Crystal	Space group	experiment	Theory	Result
Ag2NiGeS4	P1, no. 1	-	r²SCAN shifted to the HSE06 gap	n(589 nm) at 43° from c 3.13; refractive index at 589 nm in a direction 39° from the a axis 3.27; n(589 nm) at 52° from c 3.46
Sr2Nb2O7	C2/m, no. 12	Sr2Nb2O7 (Cmc21): refractive index = 2.17 (at 589 nm, greatest principal value)	r²SCAN shifted to the HSE06 gap	refractive index at 589 nm in a direction 14° from the a axis 1.82; n(589 nm) at 26° from c 1.85; b-axis refractive index at 589 nm 1.87
RbCrF4	C2/c	-	r²SCAN+U shifted to the HSE06 gap	n(589 nm) at 3° from c 1.51; b-axis refractive index at 589 nm 1.51; index of refraction at 589 nm approximately perpendicular to the bc-plane 1.55
YScIn2O6	R3	-	r²SCAN shifted to the HSE06 gap	n(E ⊥ c) at 589 nm 2.04; refractive index n in the crystallographic c direction at λ = 589 nm 1.99
K2HfSe3	C2/m	-	r²SCAN+rVV10 shifted to the HSE06 gap	index of refraction at 589 nm for light polarized perpendicular to the ab-plane 2.47; b-axis refractive index at 589 nm 2.62; na(589 nm) 2.66
PbMgHg2F8	P2/m	-	r²SCAN shifted to the HSE06 gap	refractive index at 589 nm in a direction 30° from the a axis 1.71; b-axis refractive index at 589 nm 1.75; n(589 nm) at 29° from c 1.76
CdUO4	R-3m, no. 166	-	r²SCAN shifted to the HSE06 gap	n(E ⊥ c) at 589 nm 2.51; refractive index n in the crystallographic c direction at λ = 589 nm 2.48
V4O3F9	P1	-	r²SCAN+U shifted to the HSE06 gap	n(589 nm) at 3° from c 1.65; refractive index at 589 nm in a direction 20° from the a axis 1.93; refractive index for 589 nm light polarised at an angle of 21° to the b-axis 2.02
CrZrO4	P2/c, no. 13	-	r²SCAN+U shifted to the HSE06 gap	b-axis refractive index at 589 nm 2.41; refractive index at 589 nm nearly normal to the ab plane 2.51; refractive index at 589 nm in a direction 5° from the a axis 2.72
Rb3PuCl7	Cm, no. 8	-	r²SCAN+rVV10 shifted to the HSE06 gap	refractive index at 589 nm in a direction 8° from the a axis 1.74; b-axis refractive index at 589 nm 1.84; refractive index at 589 nm nearly normal to the ab plane 1.94
C22H13F	P21, no. 4	-	r²SCAN+rVV10 shifted to the HSE06 gap	n(589 nm) at 25° from c 1.97; b-axis refractive index at 589 nm 2.07; refractive index at 589 nm in a direction 40° from the a axis 2.46
MgMnSe2	Pna21	-	r²SCAN+rVV10 shifted to the HSE06 gap	na(589 nm) 2.35; b-axis refractive index at 589 nm 2.33; refractive index n in the crystallographic c direction at λ = 589 nm 2.37
ZnBeTe2	Pna21, no. 33	-	r²SCAN+rVV10 shifted to the HSE06 gap	na(589 nm) 2.82; b-axis refractive index at 589 nm 2.85; refractive index n in the crystallographic c direction at λ = 589 nm 2.87
C8H20Br2CoN4O4	P21/c, no. 14	-	r²SCAN+rVV10 shifted to the HSE06 gap	refractive index at 589 nm in a direction 38° from the a axis 1.57; b-axis refractive index at 589 nm 1.58; n(589 nm) at 38° from c 1.73
C10H8Cl2CuN2	C2/c	-	r²SCAN+rVV10 shifted to the HSE06 gap	n(589 nm) at 27° from c 1.61; b-axis refractive index at 589 nm 2.00; refractive index at 589 nm in a direction 48° from the a axis 2.16
Ba2CuF6	I4/mmm, no. 139	-	r²SCAN shifted to the HSE06 gap	n(E ⊥ c) at 589 nm 1.60; refractive index n in the crystallographic c direction at λ = 589 nm 1.56